First-principles data

Crystal & Space group & Theory & Result \\
\hline
ThCu3Al2 & Cmmm & r2SCAN meta-GGA & ⟨q$_{Bader}$⟩(Th) 1.63 e; ⟨q$_{Bader}$⟩(Cu) -1.00 e; ⟨q$_{Bader}$⟩(Al) 0.68 e \\
Ni1 O6 Re1 Sr1 & C2 & r2SCAN+U & average spin moment per Ni atom including induced moments 1 Bohr magnetons \\